Computed values

Calculations on the (001) face of HfSnO4 (P21/c) (8.0 Å film) with PET-OMAD-S (machine-learned potential) yield a surface energy of 1.50 J/m². With DFT (LDA), we obtain for the (100) face of SnPbGe2 (Pmn21) (6.6 Å film) (remark: doubtful: it includes the strain energy of another functional's geometry) a surface energy of 0.81 J/m². Calculations on the (010) surface of Nb2AsP (Imm2) (6.9 Å film) with DFT-PBEsol (remark: doubtful: it includes the strain energy of another functional's geometry) yield a surface energy of 2.66 J/m². With optB86b-vdW, we obtain for the (010) face of PdNiGe2 (Pmn21) (5.6 Å film) (remark: doubtful: it includes the strain energy of another functional's geometry) a surface energy of 1.57 J/m². Calculations on the (11-20) face of GaVC2 (P63mc) (6.6 Å film) with WC (remark: doubtful: it includes the strain energy of another functional's geometry) yield a surface energy of 2.03 J/m². With MACE-MPA-0 (machine-learned potential), we obtain for the (0001) surface of SnO2 (P3221) (8.5 Å film) a surface energy of 0.30 J/m². Calculations on the (0001) face of ZnAg3 (P63/mmc) (6.9 Å film) with DFT (LDA) (remark: doubtful: it includes the strain energy of another functional's geometry) yield a surface energy of 1.14 J/m². With SevenNet-l3i5 (machine-learned potential), we obtain for the (010) surface of TiMoP2 (Imm2) (8.2 Å film) a surface energy of 2.02 J/m². With PET-OMat-S (machine-learned potential), we obtain for the (110) face of chalcopyrite zinc germanium diarsenide (I-42d) (8.1 Å film) a surface energy of 0.56 J/m². Calculations on the (010) surface of In4GaAs5 (Imm2) (10.8 Å film) with PBEsol+D3 (remark: doubtful: it includes the strain energy of another functional's geometry) yield a surface energy of 0.73 J/m². Calculations on the (11-20) face of MgZnO2 (R-3m) (9.1 Å film) with rigid-ion Morse (force field) yield a surface energy of 1.97 J/m². Calculations on the (10-10) surface of anti-CdI2-type Ti2O (P-3m1) (7.7 Å film) with DFT-PBEsol yield a surface energy of 2.87 J/m². With DFT-PBE, we obtain for the (11-20) surface of Ga2AlP2As (P3m1) (4.0 Å film) a surface energy of 0.55 J/m². Calculations on the (001) face of indium monoarsenide (Pa-3) (11.1 Å film) with DFT-PBE (remark: doubtful: it includes the strain energy of another functional's geometry) yield a surface energy of 0.35 J/m². In the lab, InAs (F-43m) shows a surface energy of 0.43 J/m² (single crystal, (110) face, indentation). Calculations on the (0001) face of ScCd3 (P63/mmc) (4.8 Å film) with rev-vdW-DF2 (remark: doubtful: it includes the strain energy of another functional's geometry) yield a surface energy of 0.93 J/m². Calculations on the (110) face of gallium monophosphide (7.7 Å film) with revPBE (remark: doubtful: it includes the strain energy of another functional's geometry) yield a surface energy of 0.65 J/m². As measured, it has a surface energy of 1.5 J/m² (single crystal, (110) face, indentation bend fracture). Calculations on the (010) face of MnP-type palladium monosilicide (Pnma) (6.9 Å film) with DFT (LDA) yield a surface energy of 1.84 J/m². With SevenNet-0 (machine-learned potential), we obtain for the (11-20) face of MnCoSn (P63/mmc) (4.3 Å film) a surface energy of 0.97 J/m². With DFT-PBEsol, we obtain for the (100) face of TiVO4 (P-421m) (9.1 Å film) a surface energy of 0.70 J/m². With DFT-PBEsol, we obtain for the (111) face of L12 Au3Cu (6.9 Å film) a surface energy of 1.09 J/m². Calculations on the (10-10) face of elemental ruthenium (11.8 Å film) with DFT-PBE yield a surface energy of 2.99 J/m². Calculations on the (110) face of AuCu2Al (Pmmm) (8.8 Å film) with DFT-PBEsol yield a surface energy of 1.10 J/m². Calculations on the (010) face of TaNbWC3 (Imm2) (4.4 Å film) with WC (remark: doubtful: it includes the strain energy of another functional's geometry) yield a surface energy of 1.80 J/m². With Vashishta (force field), we obtain for the (10-10) face of wurtzite indium monophosphide (14.6 Å film) a surface energy of 0.50 J/m². Measurements on InP (F-43m) find a surface energy of 0.86 J/m² ((110) face, fracture surface energy). With BLYP, we obtain for the (11-20) face of PbCdSSe (R3m) (10.6 Å film) (remark: doubtful: it includes the strain energy of another functional's geometry) a surface energy of 0.20 J/m². Calculations on the (110) surface of chalcopyrite CuInSe2 (I-42d) (4.1 Å film) with DFT-PBE yield a surface energy of 0.26 J/m². Calculations on the (001) face of alpha-moly disilicide (I4/mmm) (11.7 Å film) with SevenNet-l3i5 (machine-learned potential) yield a surface energy of 1.68 J/m². With MEAM (force field), we obtain for the (11-20) face of MnFe3 (P-6m2) (4.9 Å film) a surface energy of 2.15 J/m². With DFT-r2SCAN, we obtain for the (100) face of B27 titanium monosilicide (16.3 Å film) (remark: doubtful: it includes the strain energy of another functional's geometry) a surface energy of 2.46 J/m². With PET-OMat-S (machine-learned potential), we obtain for the (010) face of TaNbAsP (Imm2) (8.5 Å film) a surface energy of 2.41 J/m². With DFT-PBE, we obtain for the (100) face of GeSi2C2Sn (I-4m2) (3.5 Å film) a surface energy of 0.75 J/m². Calculations on the (010) surface of Pt4GeSi (C2/m) (4.0 Å film) with DFT-r2SCAN (remark: doubtful: it includes the strain energy of another functional's geometry) yield a surface energy of 1.56 J/m².